DFT (PBEsol) gives substitutional chlorine on the iodine site (Cl_I) (site 2 of 2) in a sheet of Bi2SSeI2 (1 of 12 replaced) (remark: doubtful) an electron affinity of 4.49 eV. WC gives Zr3TiN4 in #139 a density of states within about 0.4 eV of the Fermi level of 0.399 states/eV per atom. DFT (PBEsol) gives the neutral iridium vacancy (V_Ir) in IrRh in #166 (Rh-rich environment, 32 atoms per supercell) (remark: doubtful) a formation energy of 1.91 eV. r2SCAN meta-GGA predicts that neutral antisite silicon on the tin sublattice (Si_Sn) in SnSi5 in #36 (Si-rich environment, 36 atoms per supercell) has a formation energy of 0.73 eV. AM05 gives Zr2Si in #140 a density of states within about 0.4 eV of the Fermi level of 0.605 states/eV per atom. DFT (PBEsol) gives the neutral chlorine vacancy (V_Cl) (8-fold site) in Y2NCl3 in #60 (calculated in a cell of 24 atoms) (remark: doubtful) a net spin moment of the cell of 0.111 μB and a largest spin moment on one atom of 0.005 μB. HSE06 hybrid DFT gives neutral antisite vanadium on the antimony sublattice in SbVO4 in #109 (calculated in a cell of 24 atoms) a net spin moment of the cell of 8 μB and a largest spin moment on one atom of 1.633 μB. HSE06 hybrid DFT gives La2Ru5Si4 in #69 a density of states within about 0.4 eV of the Fermi level of 0.197 states/eV per atom. BEEF-vdW predicts that Ca4Ni in #166 has a density of states within about 0.4 eV of the Fermi level of 0.737 states/eV per atom. r2SCAN meta-GGA predicts that the (11-20) surface of BaBi2O6 in P-31m (8.4 Å film) has a surface energy of 0.96 J/m2. HSE06 hybrid DFT gives the Ni2AuZn (100) surface in #59 (4.2 Å slab) a computed band gap of 0.00 eV. HSE06 hybrid DFT gives the (110) surface of CoCu2Al4 in C2/m (7.9 Å film) a computed band gap of 0.00 eV. PET-OMat-S (machine-learned potential) gives HfZr3Zn2In5 in #6 a volume of 21.2 Å³/atom. DFT (PBEsol) gives the (11-20) surface of TaNiGa in P-6m2 (10.3 Å film) a density of states within about 0.2 eV of the Fermi level of 0.823 states/eV per atom. DFT (PBEsol) gives a (100) slab of La2Rh2Bi (with a thickness of about 8 Å, orientation given in the ordered crystal's own axes) a lattice constant a of 3.901 Å, a lattice constant b of 7.683 Å and a height between the outermost atoms of 6.350 Å. N12-SX predicts that B3N2P in #21 has a computed widest gap near the Fermi level of 2.431 eV and a computed gap between filled and empty levels of 2.431 eV. r2SCAN+D3(BJ) gives the neutral oxygen vacancy (V_O) (next to 1 Ag, 1 Pt and 2 Sc) in ScAgPtO4 in #74 (pure-element reservoirs, 28-atom supercell) a formation energy of 2.75 eV. PET-MAD-S 1.6 (machine-learned potential) predicts that AlB3PSbAs2 in Cm has a longitudinal speed of sound in a polycrystal of 6.618 km/s, a transverse speed of sound in a polycrystal of 4.003 km/s and an elastic Debye temperature of 518.2 K. DFT-LDA gives substitutional tin on the germanium site (Sn_Ge) in Y2CdGe2 in #127 (1 of 12 replaced) (remark: doubtful: it includes the strain energy of another functional's geometry) a substitution energy of 0.57 eV. HSE06 hybrid DFT gives substitutional gallium on the aluminum site (Ga_Al) in Zr5Cu2Al in #12 (1 of 4 replaced) a density of states within about 0.4 eV of the Fermi level of 0.645 states/eV per atom. r2SCAN+rVV10 gives a two-dimensional crystal of SrHI an electron affinity of 2.36 eV. optB88-vdW gives Mg2Hf2Pt4SbAs3 in C2 (remark: doubtful: it includes the strain energy of another functional's geometry) a formation energy of -0.75 eV/atom. HSE06 hybrid DFT predicts that the CaScAuTe3 (010) surface in #11 (10.3 Å slab) has an electron affinity of 4.02 eV. HSE06 hybrid DFT gives substitutional molybdenum on the niobium site (Mo_Nb) (site 2 of 2) in Ta2Nb3CN4 in #187 (1 of 12 replaced) a substitution energy of 1.28 eV.